Formula & Symmetry & Case & Method & Remark & Result \\
\hline
rhombohedral Ca3SO6 & R-3 & - & GGA-PBEsol & doubtful & mh* (harmonic average over directions) 2.322 mₑ \\
C2H6S2 & P212121 & +4.5% shear strain between [100] and [010] & rVV10 & - & mh* (harmonic average over directions) 4.155 mₑ; E(ε) − E(0) 0.415 meV per atom; shear stress 0.262 GPa \\
alpha-CF4 & C2/c & - & rev-vdW-DF2 & doubtful & mh* (harmonic average over directions) 7.859 mₑ \\
rhombohedral CaZnCdWO6 & R3 & - & LDA & - & mh* (harmonic average over directions) 2.565 mₑ \\